DFT results

formula  symmetry  case  method  remark  result
monoclinic Pb5Se4Te  C2/m, #12  -  PBE  doubtful  m_h* (harmonic average over directions) 0.101 m0
Mg2GeSnN4  Pc  -  optB88-vdW  -  m_h* (harmonic average over directions) 0.559 m0
P-AuBr  -  2D form, 2-layer  SCAN  -  m_h* (harmonic average over directions) 0.378 m0
3R-S2W  R3m, #160  2D form, 1 layer thick  vdW-DF  -  m_h* (harmonic average over directions) 2.032 m0
monoclinic Al5AsIn2P2Sb4  Cm, #8  -  LDA  -  m_h* (harmonic average over directions) 0.266 m0
monoclinic N8Si3Zr3  Pm, #6  -  LDA  doubtful  m_h* (harmonic average over directions) 1.448 m0
monoclinic Cd3O8Sn2Zn  Pm, #6  -  PBEsol  -  m_h* (harmonic average over directions) 2.615 m0; maximum zone-centre phonon frequency ω_max of the modelled cell 605.7 cm^-1
hexagonal BN  P-6m2, #187  2D form, 2-layer  rev-vdW-DF2  -  m_h* (harmonic average over directions) 1.311 m0
monoclinic CdMg2O6Zn3  Pm, #6  -  PBE  doubtful  m_h* (harmonic average over directions) 0.943 m0
monoclinic CdMg3Te6Zn2  Cm, #8  -  PBEsol  -  m_h* (harmonic average over directions) 0.251 m0; polycrystalline shear modulus in the Voigt-Reuss-Hill approximation 14.83 GPa; E_Hill 39.72 GPa; maximum zone-centre phonon frequency ω_max of the modelled cell 263.5 cm^-1; ΔE_mix vs. R3m MgCdTe2 and R3m MgZnTe2 -2.336 meV/atom; Voigt-Reuss-Hill Poisson ratio ν_VRH 0.339
CdH2O2  P-3m1  -  r2SCAN  -  m_h* (harmonic average over directions) 1.138 m0
rhombohedral Al2GaO6Sc  R3, #146  -  PBEsol  -  m_h* (harmonic average over directions) 1.624 m0; ΔE_mix vs. R3 GaAl3O6 and R3 GaSc3O6 33.85 meV/atom
orthorhombic HgSeTe2Zn2  Imm2, #44  -  PBEsol  doubtful: the gap is so narrow that the bands may be inverted  m_h* (harmonic average over directions) 0.070 m0
Sn2Ge2SeTe3  Cm  -  LDA  doubtful: the gap is so narrow that the bands may be inverted  m_h* (harmonic average over directions) 0.356 m0
tetragonal OSZn2  P4/mmm, #123  -  revPBE  doubtful: the gap is so narrow that the bands may be inverted  m_h* (harmonic average over directions) 0.481 m0
KLiTaNbO6  C2  -  PBEsol  doubtful  m_h* (harmonic average over directions) 1.658 m0
monoclinic AlInN6Sc4  Cm, #8  -  PBEsol  -  m_h* (harmonic average over directions) 0.466 m0; ΔE_mix vs. C2/m Sc2AlN3 and C2/m Sc2InN3 4.391 meV/atom
monoclinic Cl2N2TiZr  P2/m, #10  -  PBE+D3(BJ)  -  m_h* (harmonic average over directions) 0.852 m0
triclinic Cd2MgS3TeZn  P1, #1  -  GLLB-SC  -  m_h* (harmonic average over directions) 0.456 m0
Ba2ZrHfO6  P4/mmm  -  mBJ  doubtful  m_h* (harmonic average over directions) 1.441 m0
monoclinic CaMgTe4  P21/c, #14  -  GLLB-SC  -  m_h* (harmonic average over directions) 0.598 m0
CdI2-type GeI2  P-3m1, #164  2D form, 4-layer  rSCAN  -  m_h* (harmonic average over directions) 3.006 m0
Pb3GeSSeTe2  Pmm2  -  PBE  -  m_h* (harmonic average over directions) 0.157 m0
orthorhombic GeSSe  Ima2, #46  -  PBE+D3(BJ)  -  m_h* (harmonic average over directions) 1.782 m0; ΔE_mix vs. Ibam GeSe2 and Ibam GeS2 3.809 meV/atom
BiSSbTe2  -  2D form  SCAN  doubtful  m_h* (harmonic average over directions) 0.428 m0
W3MoS5Te2Se  Pm  -  PBE  -  m_h* (harmonic average over directions) 0.969 m0
tetragonal S6Sc2Sr3  I4/mmm, #139  -  PBEsol  -  m_h* (harmonic average over directions) 0.573 m0
hexagonal BP  P63/mmc, #194  2D form, 2-layer  r2SCAN+rVV10  -  m_h* (harmonic average over directions) 0.144 m0
triclinic MgN8Si4Zn3  P1, #1  -  PBE  -  m_h* (harmonic average over directions) 1.133 m0
triclinic As3B2Cs2O16PZn2  P1, #1  -  PBE  doubtful  m_h* (harmonic average over directions) 6.305 m0
Ba2SrTi3O9  P3m1  -  PBEsol  -  m_h* (harmonic average over directions) 1.328 m0
tetragonal MoO6Te  P4cc, #103  -  r2SCAN  doubtful  m_h* (harmonic average over directions) 1.787 m0